Calculated properties

According to r²SCAN+D3(BJ), an isolated sheet of TiSn2Se6 [C2/m] (2L) has an avg. NN distance r_NN of 2.632 Å, a thickness d from the bottommost to the topmost atom of 9.427 Å and a mean layer spacing of 6.183 Å. At the AM05 level, a Pd dopant on a Ti site in NiAs-type TiSe (1 out of 18) (remark: doubtful: it includes the strain energy of another functional's geometry) shows a substitution energy of 2.21 eV.